First-principles data

When the (101) surface of Fe3B2 (P4/mbm) (5.0 Å film) is calculated with PET-OMat-S (machine-learned potential), the γ_surf is 2.8 J/m².